Computed values

When HCl* dissociation into Cl* and H* on O-covered Mo(110) (10.7 O atoms nm⁻²) (periodic surface cell of 1.12 square nanometres) is calculated with r2SCAN+rVV10//rev-vdW-DF2 (remark: the same calculation in rev-vdW-DF2 missed its lab check on clean surfaces' barriers; the layer rearranges into a lower form than its reference; the layer has a lower arrangement that the search missed; the saddle is mainly another motion than the bond's breaking), the reverse reaction barrier with respect to separately adsorbed products is 2.19 eV.